amorphous GaF3, reaction Ga* + F* + Zn(C2H5)2(g) → Ga(C2H5)* + ZnF(C2H5)(g) at a top Ga atom (originally bonded to 5 F), 1.39 nm² cell by rev-vdW-DF2//r2SCAN+rVV10 (remark: not checked against measurements; one site of one small amorphous model) => reaction energy of the ligand's uptake -1.08 eV
defective α-AlF$_3$(01$\bar{1}$2) surface with one AlF$_3$ added as an ad-unit, reaction Al(dmae)2* + F* + Hdmae(g) → Al(dmae)3* + HF(g) (dmae = 2-dimethylaminoethoxide) at the added Al atom (originally bonded to 5 F), A = 1.92 nm² per surface cell by HSE06-D3(BJ)//r2SCAN+rVV10 (remark: not checked against measurements) => reaction energy of the ligand's uptake -0.24 eV
amorphous ZrF4, reaction Zr* + F* + CH3OH(g) → Zr(OCH3)* + HF(g) at a top Zr atom (originally bonded to 6 F), 1.39 nm² cell by RPBE//r2SCAN+rVV10 (remark: not checked against measurements; one site of one small amorphous model) => reaction energy of the ligand's uptake 0.15 eV
fluorinated ($\bar{1}$11)-oriented slab of monoclinic HfO$_2$ with 18.3 × 10¹⁴ fluorine atoms per cm², reaction HfBr2* + F* + HBr(g) → HfBr3* + HF(g) at a top Hf atom (originally bonded to 6 F; already out on the surface, 6.3 Å from its lattice site), restructured surface, 1.31 nm² supercell by ωB97M-V//r2SCAN+rVV10 (remark: not checked against measurements; the surface has many rebuilt forms, and lower ones may exist; the surface is metastable, as it has a lower form) => reaction energy of the ligand's uptake 0.27 eV